{"compound": "V4Se4Br3Cl", "space_group": "Cm", "method": "rVV10", "Voigt–Reuss–Hill shear modulus [GPa]": 18.87, "modulus of elasticity (Hill average) [GPa]": 47.63, "highest Γ-point phonon frequency of the simulation cell [cm-1]": 315.4, "largest local magnetic moment (spin contribution) [μB]": 1.882, "νH": 0.262}
{"compound": "half-Heusler PtTiGe", "system": "-0.75% uniaxial deformation along [110]", "method": "GW (G₀W₀@HSE06)", "calculated direct gap Eg,dir [eV]": 2.348}
{"compound": "alpha′-Ag3In", "space_group": "Pm-3m", "system": "+3.38% shear strain between [001] and [110]", "method": "HSE06", "remark": "doubtful", "energy difference ΔE with respect to the unstrained lattice [meV/atom]": 3.456}
{"compound": "ordered GaSb0.5As0.5", "space_group": "Cm", "method": "r2SCAN", "average volume per atom [A^3/atom]": 26}
{"compound": "InScLa", "space_group": "P4/nmm", "method": "PBEsol", "remark": "without LO-TO splitting", "highest-frequency Γ mode without LO–TO splitting [cm-1]": 202}
{"compound": "defect stannite zinc gallium sulfide", "method": "PBEsol", "highest Γ-point phonon frequency of the simulation cell [cm-1]": 361.6}
{"compound": "MoLiNa2F6", "space_group": "Fm-3m", "method": "PBEsol", "formation energy [eV/atom]": -2.5}
{"compound": "Hg5BeSe4Te2", "space_group": "P3m1", "method": "PET-OMAD-S (machine-learned potential)", "Voigt–Reuss–Hill shear modulus [GPa]": 9.78, "modulus of elasticity (Hill average) [GPa]": 27.47, "elastic stiffness constant C11 [GPa]": 53.75, "elastic stiffness constant C12 [GPa]": 43.28, "elastic stiffness constant C13 [GPa]": 38.30, "elastic stiffness constant C33 [GPa]": 91.24}
{"compound": "Cs4BeAs2", "space_group": "R-3m", "system": "on the lattice of Cs4BeP2", "method": "HSE06", "calculated bandgap [eV]": 1.7}
{"compound": "LiAlS2 (lithium aluminum disulfide)", "space_group": "I-42d", "method": "rVV10", "calculated bandgap [eV]": 3.5}
{"compound": "Sn4AgIr", "space_group": "P4/mmm", "method": "PBEsol", "B0 [GPa]": 85}
{"compound": "Ru2HfSi", "space_group": "Fm-3m", "method": "PET-OMAD-S (machine-learned potential)", "B0 [GPa]": 236}
{"compound": "SnMo2N", "space_group": "P63/mmc", "method": "PBEsol", "formation energy [eV/atom]": -0.2}
{"compound": "Cs2RbP", "space_group": "Fm-3m", "method": "MACE-MPA-0+D3(BJ) (machine-learned potential)", "lowest optical phonon frequency at Γ (imaginary shown as negative) [cm-1]": 72.91}
{"compound": "Ta2MgC", "space_group": "P63/mmc", "method": "PBEsol", "lowest optical phonon frequency at Γ (imaginary shown as negative) [cm-1]": 44.35, "phonon-induced electrical resistivity parallel to the basal plane at 300 K [μΩ-cm]": 40.12, "phonon-limited electrical resistivity ρc at 300 K [μΩ-cm]": 27.23, "electron-phonon coupling constant λ": 0.176, "mean free path of electrons at 300 K [nm]": 12.18}
{"compound": "SbGa2Al2N5", "space_group": "R3m", "method": "SevenNet-l3i5 (machine-learned potential)", "lowest optical phonon frequency at Γ (imaginary shown as negative) [cm-1]": 36.65}